Simulation summary

the transition state of the gas-phase oxidative addition Ru(C2H5)Cp(CO) + Si2H6 → Ru(C2H5)(SiH3)2Cp(CO) (singlet path) was studied in ωB97X-D3(BJ), where its r_Si–Si (bond being broken) equals 2.36 angstrom, its breaking Si···Si Mayer bond order equals 0.84, its Ru-Si distance (shorter forming bond) equals 2.75 Å, its Ru-Si Mayer bond order (shorter forming bond) equals 0.29, its Ru-Si distance (longer forming bond) equals 2.89 Å and its Ru-Si Mayer bond order (longer forming bond) equals 0.22.